Calculated properties

HSE06 hybrid DFT gives orthorhombic V3W2 (Fmmm) a lowest Γ-point phonon frequency excluding acoustic modes (imaginary reported as negative) of 85.62 cm⁻¹.